Simulation summary

Al2 Ge4 O11 (P-1, no. 2)
functional: rVV10
mass density: 3.636 g/cc
avg. NN distance r$_{NN}$: 1.765 Å
lattice constant a: 5.335 Å
b lattice parameter: 5.353 Å
c lattice constant: 9.594 Å
⟨d⟩ from the Ge site to its 4 NNs: 1.782 Å

Ag2 Br4 Pb1 (C2/m, no. 12)
functional: DFT-r2SCAN
remark: doubtful: it relaxed to a cell whose proportions differ from the given one's by over 8%
E$_{form}$: -0.80 eV/atom